Calculated properties

Q: What does DFT-PBEsol give for ordered In0.2Ga0.8Sb in I-4m2, #119?
A: The average volume per atom is 29.7 Å3/atom.